DFT results

With r2SCAN+D3(BJ)-ATM, we obtain for Nb4Ru5Zn in P4/mmm, tetragonal a near-Fermi-level density of states (DOS, window half-width ≈ 0.4 eV) of 0.957 states/eV per atom.